{"compound": "V3Rh5", "space_group": "No. 38", "system": "neutral vanadium monovacancy (v_V) (site 1 of 3), supercell size: 32 atoms", "method": "r²SCAN", "average outward movement of the atoms coordinating the defect site [Å]": -0.022, "maximum atomic displacement in the host lattice [Å]": 0.116}
{"compound": "Nb5Pd4As4", "space_group": "No. 87", "method": "r²SCAN", "computed energy gap [eV]": 0.00}
{"compound": "Ni2Al5", "space_group": "C2/c", "system": "(001) surface, 16.5 Å film", "method": "GGA-PBEsol", "surface energy [J/m^2]": 1.81}
{"compound": "Hf4NiSn(101) surface", "space_group": "No. 124", "system": "4.2 Å thick film", "method": "r²SCAN", "average nearest-neighbor distance ⟨d_NN⟩ [Å]": 2.646, "geometric slab thickness excluding atomic radii [Å]": 3.432, "minimum atomic pair distance r_min [Å]": 2.371}